NaMgAs (space group P4/nmm)
functional: DFT-r2SCAN
electric field gradient Vzz at Na: -0.30 ×10²¹ V/m²
EFG asymmetry parameter η at the Na site: 0.00
Na quadrupolar coupling magnitude: 0.752 MHz
position of the highest-frequency peak in the sodium NQR spectrum: 0.376 MHz
electric field gradient Vzz at Mg: 0.36 ×10²¹ V/m²
EFG asymmetry parameter η at the Mg site: 0.00

BaNiSn3 (space group Pmn2_1)
functional: DFT-r2SCAN
electric field gradient Vzz at Ba: -6.05 ×10²¹ V/m²
EFG asymmetry parameter η at the Ba site: 0.71
Ba quadrupolar coupling magnitude: 34.5 MHz
position of the highest-frequency peak in the barium NQR spectrum: 18.7 MHz
electric field gradient Vzz at Ni: -2.88 ×10²¹ V/m²
EFG asymmetry parameter η at the Ni site: 0.45

Y2NiGa3 (space group Pmm2)
functional: DFT-r2SCAN
electric field gradient Vzz at Ni: 7.33 ×10²¹ V/m²
EFG asymmetry parameter η at the Ni site: 0.13
Ni quadrupolar coupling magnitude: 28.7 MHz
position of the highest-frequency peak in the nickel NQR spectrum: 14.4 MHz

CaAg2SnF8 (space group P2/m)
functional: DFT-r2SCAN
electric field gradient Vzz at Ag: 8.69 ×10²¹ V/m²
EFG asymmetry parameter η at the Ag site: 0.19
electric field gradient Vzz at Ca: -4.59 ×10²¹ V/m²
EFG asymmetry parameter η at the Ca site: 0.59
Ca quadrupolar coupling magnitude: 4.53 MHz
position of the highest-frequency peak in the calcium NQR spectrum: 0.935 MHz

Y10NiSi5 (space group Fmm2)
functional: DFT-r2SCAN
electric field gradient Vzz at Ni: 5.24 ×10²¹ V/m²
EFG asymmetry parameter η at the Ni site: 0.14
Ni quadrupolar coupling magnitude: 20.5 MHz
position of the highest-frequency peak in the nickel NQR spectrum: 10.3 MHz

SrPt2Zn2 (space group P4/nmm)
functional: DFT-r2SCAN
electric field gradient Vzz at Sr: 0.43 ×10²¹ V/m²
EFG asymmetry parameter η at the Sr site: 0.00
Sr quadrupolar coupling magnitude: 3.17 MHz
position of the highest-frequency peak in the strontium NQR spectrum: 0.528 MHz

L12 Cu3Al (space group Pm-3m)
functional: DFT-r2SCAN
electric field gradient Vzz at Cu: -2.47 ×10²¹ V/m²
EFG asymmetry parameter η at the Cu site: 0.00
Cu quadrupolar coupling magnitude: 13.2 MHz
position of the highest-frequency peak in the copper NQR spectrum: 6.58 MHz
electric field gradient Vzz at Al: 0.00 ×10²¹ V/m²

Ti8C3O3N (space group R-3m)
functional: DFT-r2SCAN
electric field gradient Vzz at C: 0.41 ×10²¹ V/m²
EFG asymmetry parameter η at the C site: 0.29
electric field gradient Vzz at O: 0.89 ×10²¹ V/m²
EFG asymmetry parameter η at the O site: 0.12
O quadrupolar coupling magnitude: 0.548 MHz
position of the highest-frequency peak in the oxygen NQR spectrum: 0.164 MHz

Cs9Tl4O3 (space group I23)
functional: DFT-r2SCAN
electric field gradient Vzz at O: -1.29 ×10²¹ V/m²
EFG asymmetry parameter η at the O site: 0.00
O quadrupolar coupling magnitude: 0.800 MHz
position of the highest-frequency peak in the oxygen NQR spectrum: 0.240 MHz

YMgPt2P2 (space group P6_3/mmc)
functional: DFT-r2SCAN
electric field gradient Vzz at Y: 1.53 ×10²¹ V/m²
EFG asymmetry parameter η at the Y site: 0.00
electric field gradient Vzz at Mg: 0.51 ×10²¹ V/m²
EFG asymmetry parameter η at the Mg site: 0.00
Mg quadrupolar coupling magnitude: 2.45 MHz
position of the highest-frequency peak in the magnesium NQR spectrum: 0.734 MHz

calcium zinc oxysulfide (space group P6_3mc)
functional: DFT-r2SCAN
electric field gradient Vzz at Ca: 4.94 ×10²¹ V/m²
EFG asymmetry parameter η at the Ca site: 0.00
Ca quadrupolar coupling magnitude: 4.87 MHz
position of the highest-frequency peak in the calcium NQR spectrum: 1.04 MHz
electric field gradient Vzz at Zn: -6.11 ×10²¹ V/m²
EFG asymmetry parameter η at the Zn site: 0.00

Cs4Pa3UO12 (space group Im-3m)
functional: DFT-r2SCAN
electric field gradient Vzz at Cs: -1.37 ×10²¹ V/m²
EFG asymmetry parameter η at the Cs site: 0.00
Cs quadrupolar coupling magnitude: 0.114 MHz
position of the highest-frequency peak in the cesium NQR spectrum: 0.024 MHz
electric field gradient Vzz at U: 0.00 ×10²¹ V/m²

IrZn2 (space group P4/mmm)
functional: DFT-r2SCAN
electric field gradient Vzz at Zn: 11.5 ×10²¹ V/m²
EFG asymmetry parameter η at the Zn site: 0.83
Zn quadrupolar coupling magnitude: 33.8 MHz
position of the highest-frequency peak in the zinc NQR spectrum: 9.20 MHz

Ir2ZnAl8 (space group C2/m)
functional: DFT-r2SCAN
electric field gradient Vzz at Zn: 3.34 ×10²¹ V/m²
EFG asymmetry parameter η at the Zn site: 0.26
Zn quadrupolar coupling magnitude: 9.87 MHz
position of the highest-frequency peak in the zinc NQR spectrum: 2.92 MHz

FeWO4Cl (space group P4/nmm)
functional: r²SCAN+U+rVV10
electric field gradient Vzz at Fe: 7.30 ×10²¹ V/m²
EFG asymmetry parameter η at the Fe site: 0.00
electric field gradient Vzz at W: 2.03 ×10²¹ V/m²
EFG asymmetry parameter η at the W site: 0.13
electric field gradient Vzz at O: 4.22 ×10²¹ V/m²
EFG asymmetry parameter η at the O site: 0.26

Sc3ZnAl3Ge2 (space group P-62m)
functional: DFT-r2SCAN
electric field gradient Vzz at Ge: -6.10 ×10²¹ V/m²
EFG asymmetry parameter η at the Ge site: 0.00
Ge quadrupolar coupling magnitude: 28.9 MHz
position of the highest-frequency peak in the germanium NQR spectrum: 4.82 MHz